DFT results

amorphous multicomponent oxide with In, Ga and Zn cations in a mole ratio of 3:2:1, Ga atom (bonded to 4 O; 2.63 Å from the defect) at interstitial H (charge +1; as a hydroxyl; nearest metals In at 2.4 Å, In at 2.6 Å, Ga at 2.6 Å, Ga at 2.6 Å and Zn at 2.7 Å) by r2SCAN (remark: such values missed their lab check; a learned potential made the glass) -> quadrupole coupling C_Q of ⁷¹Ga -16.3 MHz, field-gradient asymmetry η 0.03
LaNi2Ge2 (I4/mmm), r2SCAN structure by PBEsol -> ballistic conductance per area (across the (001) plane) 0.690 ×10¹⁵ S/m², ballistic conductance per area (across the (100) plane) 0.617 ×10¹⁵ S/m², ballistic conductance per area (across the (110) plane) 0.603 ×10¹⁵ S/m², ballistic conductance per area (across the (101) plane) 0.673 ×10¹⁵ S/m², ballistic conductance per area (across the (111) plane) 0.642 ×10¹⁵ S/m²